When antipolar orthorhombic (Pbca) Hf0.5Zr0.5O2 with Ge on 6.25% of the cation sites (clamped to the polar phase's (001) plane at -1% biaxial strain, in its own lowest orientation, one quasi-random Hf15Zr15Ge2O64 cell) is calculated with r²SCAN+rVV10, the effective coordination number of Ge is 5.8, the average bond length l$_{av}$ of Ge is 1.946 Å, the effective coordination number of Hf is 6.8, the average bond length l$_{av}$ of Hf is 2.130 Å, the effective coordination number of Zr is 6.8 and the average bond length l$_{av}$ of Zr is 2.143 Å.